Simulation summary

- RhZr2Te4 (C2/m): r2SCAN+rVV10 occupation n_5p per Te atom 4.3, DOS-weighted average of E − EF over occupied Te 5p states -3.73 eV
- Ac2AuIrO8 (P-1): DFT-r2SCAN occupation n_5d per Ir atom 5.9, occupied Ir 5d band center relative to the valence band maximum -5.56 eV, occupation n_2p per O atom 4.7, occupied O 2p band center relative to the valence band maximum -2.89 eV
- Rb2KSbS4 (I-42m): r2SCAN+rVV10 occupation n_4p per Rb atom 6.0, occupied Rb 4p band center relative to the valence band maximum -9.76 eV, occupation n_3p per K atom 6.0, occupied K 3p band center relative to the valence band maximum -12.61 eV, occupation n_5s per Sb atom 1.3, occupied Sb 5s band center relative to the valence band maximum -9.90 eV
- ThRu2GeSi (I4mm): DFT-r2SCAN occupation n_4s per Ge atom 1.3, DOS-weighted average of E − EF over occupied Ge 4s states -9.40 eV, occupation n_4p per Ge atom 2.7, DOS-weighted average of E − EF over occupied Ge 4p states -3.57 eV, occupation n_3p per Si atom 2.6, DOS-weighted average of E − EF over occupied Si 3p states -3.67 eV